DFT results

Task: estimate the r²SCAN with HSE06 band edges result for crystalline NbZn in contact with a-ZrO$_2$, with 7 interfacial O atoms per nm² (remark: a learned potential made the glass; doubtful).
Answer: p-type SBH 3.838 eV

Task: estimate the r²SCAN+rVV10 result for P$\bar{3}$m1 PdTe$_2$(0001)/Pm$\bar{3}$m TbMg(111).
Answer: work of separation (WoS) 2.86 J m⁻², minimum atom–atom distance between film and substrate 2.82 angstrom and work function difference (film minus the substrate) 2.12 eV

Q: What does r²SCAN with HSE06 band edges give for a PdSn contact on InAlP$_2$(110) (remark: this method failed its lab check)?
A: The n-type SBH is 1.19 eV and the p-type SBH is 1.05 eV.

Task: estimate the r²SCAN+rVV10 result for ZrO$_2$(101) (tetragonal zirconia structure) covered by Bi(0001).
Answer: equilibrium interface separation d$_{eq}$ 2.53 angstrom

Task: estimate the r²SCAN+rVV10 result for Pm$\bar{3}$m YAg(110)/P6$_3$/mmc MnBi(10$\bar{1}$0).
Answer: work of separation (WoS) 1.82 J m⁻², minimum atom–atom distance between film and substrate 2.88 angstrom and work function difference (film minus the substrate) -0.96 eV

Q: What does r²SCAN+rVV10 give for HfO$_2$(110) (polar orthorhombic hafnia structure) covered by Cu(001)?
A: The equilibrium interface separation d$_{eq}$ is 2.07 angstrom.

Q: What does dielectric-dependent PBE0 give for a-BO$_{1.09}$N$_{0.27}$ on a Ge substrate (remark: a learned potential made the glass; this method failed its lab check)?
A: The calculated band-gap energy of the gate insulator is 8.368 eV.

Task: estimate the DFT-r2SCAN result for a ReO$_3$ contact on AlGaN$_2$(10$\bar{1}$0).
Answer: specific interfacial energy -1.44 J m⁻²

Task: estimate the r²SCAN+rVV10 with HSE06 band edges result for 1L-MoSi$_2$N$_4$/1L-SnS$_2$ (remark: this method failed a lab check: barrier for holes).
Answer: valence band offset of the bottom layer with respect to the top layer -1.409 eV

Task: estimate the DFT-r2SCAN result for Pt$_3$La in contact with a-ZrO$_2$ (remark: a learned potential made the glass).
Answer: work function of the metal surface exposed by separating the interface 3.098 eV and unrelaxed work of separation 2.517 J m⁻²

Q: What does r²SCAN+rVV10 give for TiO$_2$(101) (rutile structure) covered by Mo(110)?
A: The equilibrium interface separation d$_{eq}$ is 1.46 angstrom.

Q: What does r²SCAN+rVV10 with HSE06 band edges give for R-3m NaYS2(10-14) on P-3m1 Ba3MgNb2O9(01-11)?
A: The valence band offset of the film with respect to the substrate is 1.97 eV and the conduction band offset of the film with respect to the substrate is 0.89 eV.